{"formula": "MnIrCoAl", "sg": "F-43m", "case": "(110) slab, 10.3 Å thick", "xc": "PBEsol", "total magnetic moment per atom [μ_B/atom]": 1.02}
{"formula": "TiCrIrZn", "sg": "F-43m", "case": "(110) surface, 10.7 Å film", "xc": "PBEsol", "total magnetic moment per atom [μ_B/atom]": 0.67}
{"formula": "VOBr2", "sg": "Immm", "case": "sheet, 3 layers", "xc": "HSE06+D3(BJ)", "total magnetic moment per atom [μ_B/atom]": 0.25}
{"formula": "TiCo3Al2", "sg": "Cmmm", "xc": "r2SCAN", "total magnetic moment per atom [μ_B/atom]": 0.21}
{"formula": "MnAu5Cu6", "sg": "Immm", "case": "(001) slab, 11.8 Å thick", "xc": "HSE06", "total magnetic moment per atom [μ_B/atom]": 0.37}
{"formula": "Y3NpH8", "sg": "Pm-3m", "xc": "PBEsol", "remark": "not the ground state", "total magnetic moment per atom [μ_B/atom]": 0.33}
{"formula": "Mn2AgAl3", "sg": "P4/mmm", "xc": "MS-B86bl", "total magnetic moment per atom [μ_B/atom]": 0.83}
{"formula": "MnAsSeS3", "sg": "P-1", "xc": "LDA", "total magnetic moment per atom [μ_B/atom]": 0.34}
{"formula": "FeRh2In", "sg": "Fm-3m", "case": "(110) surface, 6.5 Å film", "xc": "PBEsol", "total magnetic moment per atom [μ_B/atom]": 1.07}
{"formula": "IrPt3Ni3", "sg": "R-3", "xc": "PBEsol", "total magnetic moment per atom [μ_B/atom]": 0.25}
{"formula": "RuCo2Al", "case": "(110) film, about 8 Å thick, with Pt for the outermost Al", "xc": "HSEsol", "total magnetic moment per atom [μ_B/atom]": 1.46}
{"formula": "Pt2Ni3", "sg": "I4/mmm", "xc": "optB88-vdW", "total magnetic moment per atom [μ_B/atom]": 0.45}